r2SCAN meta-GGA gives the (10-11) surface of MgB9N (R-3m) (ending in 3 B over B) an out-of-plane displacement of outer boron atoms (positive away from the slab centre) of -0.26 Å.

r2SCAN meta-GGA predicts that a pair made of Ta at the Zr position and Sc at the Zr position in m-O₂Zr has a lowest calculated energy vs. the NN pair (charge 0, separation 4.56 Å) of 0.10 eV.

r2SCAN+rVV10 with HSE06 band edges predicts that the Tm vacancy in CsSe₃TmZn (#63) (remark: further charges may be stable) has a non-4f unpaired-electron count for net charge +1 of 0.00, a non-4f unpaired-electron count for net charge -1 of 0.00, a non-4f unpaired-electron count for net charge -2 of 1 and a non-4f unpaired-electron count for net charge -3 of 0.00.

r2SCAN+rVV10 with HSE06 band edges predicts that H in an interstitial position in Br₇Nb₃S (#156) (in the growth that favours it most) has a defect formation energy with EF halfway between the VBM and CBM of 1.44 eV.

r2SCAN+U gives the (10-10) face of Mg₂O₃V (#164) (top layer MgO, then VO) an out-of-plane displacement of outer oxygen atoms (positive away from the slab centre) of -0.24 Å and an out-of-plane displacement of outer magnesium atoms (positive away from the slab centre) of -0.11 Å.

r2SCAN meta-GGA predicts that Cu₂MgO₄ (#88) has a shortest Cu–O bond length of 1.82 Å and a shortest Mg–O bond length of 2.19 Å.

r2SCAN+rVV10 with HSE06 band edges gives N at the S position in Ba₂S₄Ti (#11) (site 4f at -0.01 0.01 0.72, in the growth that favours it most) a defect formation energy with EF halfway between the VBM and CBM of 2.57 eV.

r2SCAN+rVV10 with HSE06 band edges gives the As vacancy in AlAs₂K₃ (#2) (site 2i at 0.13 0.91 0.54) (remark: further charges may be stable) a (3+/2+) defect level above the top of the valence band of 0.13 eV, a (3+/2+) defect level below the bottom of the conduction band of 1.02 eV, a (2+/1+) defect level above the top of the valence band of 0.56 eV, a (2+/1+) defect level below the bottom of the conduction band of 0.59 eV, a (1+/0) defect level above the top of the valence band of 1.12 eV and a donor ionization energy (1+/0) of 0.03 eV.

r2SCAN+rVV10 predicts that the (001) surface of Ba5As4 (Cmce) (ending in 2 Ba over As, from the bulk band edges) has an E_vac − E_CBM of 1.3 eV.

r2SCAN meta-GGA predicts that the (110) surface of Mg2SnGeP4 (I-4) (ending in P over MgSn, from the bulk band edges) has an ionisation energy of 5.5 eV.

r2SCAN+rVV10 with HSE06 band edges predicts that Bi vacancy in BiInSe3 (R3m) (in the growth that favours it most) has a defect formation energy with EF halfway between the VBM and CBM of 0.52 eV.

r2SCAN with HSE06 band edges gives P at the N position in InN (#216) (in equilibrium with the phases into which the crystal would decompose) a defect formation energy at the valence band maximum (q = +4) of 3.03 eV, a defect formation energy at the valence band maximum (q = +3) of 2.54 eV, a defect formation energy at the valence band maximum (q = +2) of 2.59 eV, a defect formation energy at the valence band maximum (q = +1) of 2.10 eV and a defect formation energy at the valence band maximum (q = 0) of 2.06 eV.

r2SCAN+rVV10 predicts that the Se–Sn antisite pair in orthorhombic SeSn (#62) (charge: 0) has a ΔE for site exchange of a nearby atom pair of 2.97 eV.

r2SCAN with HSE06 band edges gives a native Po interstitial in O₂Po (#225) (in the growth that favours it most) a defect formation energy with EF halfway between the VBM and CBM of 3.16 eV.

r2SCAN with HSE06 band edges predicts that F at the S position in S₅Th₂ (#60) (site 4c at 0 0.75 0.25) (remark: further charges may be stable) has a (1+/1-) defect level above the top of the valence band of 2.10 eV and a (1+/1-) defect level below the bottom of the conduction band of 0.63 eV.

r2SCAN with HSE06 band edges predicts that CuErS₂ (#62) (remark: only lower bounds) has a p-type pinning energy E_pin(p) − E_VBM of 0.38 eV and a depth of the n-type pinning level below EC of 1.29 eV.

PBE0 gives a pair made of S at the O position and Mg at the Hf position in monoclinic HfO₂ (remark: Mg_Hf–S_O(+6) may not be converged; the host may rearrange around S_O(+6); S_O(+6) may not be converged) an Eb ((Mg_{Hf}–S_{O})•••••• from Mg_{Hf}× + S_{O}••••••, positive if bound) of 3.60 eV.

r2SCAN with HSE06 band edges predicts that Sc on Mg's site in hexagonal RbMgF3 (P63/mmc) (site 2a at 0 0 0) (remark: further charges may be stable) has a number of unpaired electrons in the +1 charge state of 0.00 and a number of unpaired electrons in the 0 charge state of 1.

r2SCAN+rVV10 with HSE06 band edges predicts that antisite Bi on the In sublattice in Ba₂BiInS₅ (#36) (in the growth that favours it most) (remark: further charges may be stable) has a defect formation energy at the valence band maximum (q = +2) of 0.37 eV, a defect formation energy at the valence band maximum (q = +1) of -0.17 eV and a defect formation energy at the valence band maximum (q = 0) of 0.14 eV.

r2SCAN+rVV10 gives ordered HgSe₀.₅S₀.₅ (#156) a shortest Hg–S bond length of 2.55 Å and a shortest Hg–Se bond length of 2.64 Å.

HSE06 hybrid DFT gives the (100) face of O₄TiV₂ (#227) (top layer Ti, then V₂O₄, from the bulk band edges) an E_vac − E_CBM of 1.8 eV.

r2SCAN with HSE06 band edges gives Li at the Ca position in parawollastonite (CaO₃Si) (#14) (site 4e at 0.03 0.12 0.25) (remark: further charges may be stable) a number of unpaired electrons in the 0 charge state of 1 and a number of unpaired electrons in the -1 charge state of 0.00.

r2SCAN meta-GGA predicts that the (001) face of CuNb₃O₈ (#14) (top layer O, then O) has a direction-averaged surface stress (tensile positive) of -0.9 N/m.

r2SCAN meta-GGA predicts that electron self-trapping in B₂C₂Ca (#140) (remark: no self-trapped carrier was found) has a self-trapping energy of 0.00 eV.